A free-standing 0.63 nm thick (110) film of RuAl in Pm-3m (3 atomic layers, with 7.9 H atoms/nm² adsorbed in an ordered layer on the top face) was studied in PBEsol on rescaled r2SCAN geometries (remark: functionals differ widely on its moments), where its density of states at the Fermi level (per atom of the conductor) equals 0.927 states/(eV atom).
Within r2SCAN on PBEsol geometries, randomly distributed H interstitials in cobalt disilicide (CoSi2) in No. 225 (c = 5.8/100 per lattice site) is found to have a density of states at the Fermi level of 0.26 states/(eV atom).